First-principles data

Calculations on an O atom (bonded to 2 Ga and 1 Zn; 3.77 Å from the defect) at interstitial H (charge +1; as a hydroxyl; nearest metals In at 2.6 Å, In at 2.7 Å, Ga at 3.0 Å, Ga at 3.0 Å and Zn at 3.4 Å) in amorphous InGaZnO4 with r²SCAN (remark: such values missed their lab check; a learned potential made the glass) yield a quadrupole coupling C_Q of ¹⁷O of 4.49 MHz and a field-gradient asymmetry η of 0.55. Calculations on an isolated neutral Se–Os atom pair (different orbitals for different spins, lowest state found) with scalar-relativistic r2SCAN yield a net number of unpaired spins (1.4 Å apart) of 0.00, a net number of unpaired spins (1.5 Å apart) of 0.00, a net number of unpaired spins (1.6 Å apart) of 0.00, a net number of unpaired spins (1.8 Å apart) of 2 and a net number of unpaired spins (2 Å apart) of 4.